Compound	Space group	System	Functional	Calculated bandgap [eV]	lab value
tetradymite-type Bi$_2$Te$_2$Se	R$\bar{3}$m, #166	uniaxially strained by -0.75% along [1$\bar{1}$00]	r2SCAN+D4	0.52	Bi2Te2Se (R-3m): band gap = 0.3 eV (n-type)